1. ordered Hf₁.₅Ti₀.₅Rh in P4/mmm: PET-MAD-S 1.6 (machine-learned potential) (remark: without LO-TO splitting) ω_max(Γ) 226 cm-1
2. MgLaLuSiO₆ in R3: LDA (remark: doubtful: it includes the strain energy of another functional's geometry) mixing enthalpy with respect to R3̄ MgLa₂SiO₆ and R3̄ MgLu₂SiO₆ 22.70 meV/atom